Simulation summary

| Formula | Space group | Method | Lowest optical phonon at the zone centre (negative if imaginary) [cm⁻¹] |
|---|---|---|---|
| Cs2AuAs | Cmcm | r²SCAN | 31.32 |